orthorhombic nickel monosilicide [Pnma], N at a vacancy of Ni near Ni on Si's site
functional: DFT (r2SCAN)
remark: not checked against measurements
formation energy relative to that of off-center N on Si's site: -0.21 eV

orthorhombic palladium monosilicide [Pnma], rearranged defect that replaces one Si with N
functional: RPBE
remark: not checked against measurements; may depend on the cell's size
formation energy relative to that of off-center N on Si's site: -0.50 eV